Computed values

Compound & Symmetry & Functional & dip position in the reflection spectrum [nm] & dip reflectivity R$_{dip}$ [%] \\
\hline
MgCuAg$_{2}$ & I$\bar{4}$m2, no. 119 & DFT (r2SCAN) & 470 & 40 \\